DFT results

Compound & Space group & Case & Theory & Remark & Result \\
\hline
HP1-SiS2 & P21/c & -2.4% uniaxial strain along [001] & BEEF-vdW & - & hole eff. mass (directional harmonic avg.) 1.778 mₑ; strain energy E$_s$ 2.401 meV atom⁻¹; uniaxial stress (+ tensile, − compressive) -1.179 GPa \\
monoclinic TlH$_2$N & P2$_1$/m & +1.5% (001) biaxial strain & vdW-DF2 & doubtful: a label or description may not fit the structure that was computed & hole eff. mass (directional harmonic avg.) 0.794 mₑ \\
triclinic C$_6$H$_{14}$As$_4$O$_4$Te$_2$ & P$\bar{1}$ & - & DFT-LDA & - & hole eff. mass (directional harmonic avg.) 1.772 mₑ \\
triclinic C$_{16}$H$_{12}$N$_2$O$_8$PtS$_4$ & P$\bar{1}$ & at 8 GPa & rVV10 & doubtful & hole eff. mass (directional harmonic avg.) 4.857 mₑ \\
trigonal LaCuSeSO$_8$ & P3m1 & - & GGA-PBEsol & doubtful & hole eff. mass (directional harmonic avg.) 2.811 mₑ \\
monoclinic La$_4$SnPbO$_{10}$ & P2/m & - & GGA-PBEsol & - & hole eff. mass (directional harmonic avg.) 1.797 mₑ \\
C3H6CrN2O6 & P21/m & - & r2SCAN+rVV10 & doubtful & hole eff. mass (directional harmonic avg.) 5.278 mₑ \\
trigonal InSnCrCl$_6$ & P3 & - & rVV10 & doubtful & hole eff. mass (directional harmonic avg.) 2.612 mₑ; largest local magnetic moment (spin contribution) 2.707 μ_B \\
2H-InAgO$_2$ & P6$_3$/mmc & - & GGA-PBEsol & doubtful: the gap is so narrow that the bands may be inverted & hole eff. mass (directional harmonic avg.) 1.167 mₑ \\
Zn7S5SeTe & R3m & - & r²SCAN & - & hole eff. mass (directional harmonic avg.) 0.327 mₑ \\
tetragonal Pb$_3$Ti$_2$O$_5$F$_4$ & I4/mmm & at 4 GPa & GGA-PBEsol & - & hole eff. mass (directional harmonic avg.) 1.541 mₑ \\
orthorhombic Sr$_4$SeTe$_3$ & Cmmm & -1.2% axial strain in the [100] direction & GGA-PBEsol & - & hole eff. mass (directional harmonic avg.) 0.342 mₑ; strain energy E$_s$ 0.750 meV atom⁻¹; uniaxial stress (+ tensile, − compressive) -0.601 GPa \\
tetragonal Ba$_2$OTe & P4/nmm & - & GAM & - & hole eff. mass (directional harmonic avg.) 0.749 mₑ; median energy of optical excitations 4.851 eV \\
orthorhombic CdPb$_2$ZnO$_4$ & Imm2 & - & GGA-PBEsol & doubtful & hole eff. mass (directional harmonic avg.) 1.351 mₑ \\
trigonal Cd$_4$HgZnTe$_6$ & P3m1 & +1% axial strain in the [0001] direction & GGA-PBEsol & doubtful: the gap is so narrow that the bands may be inverted & hole eff. mass (directional harmonic avg.) 0.081 mₑ \\
rhombohedral CB$_4$Cl$_6$O & R3m & under +1.5% shear between [0001] and [11$\bar{2}$0] & r2SCAN+D3(BJ) & doubtful: the result may have an error that comes from the set-up or the analysis & hole eff. mass (directional harmonic avg.) 6.172 mₑ \\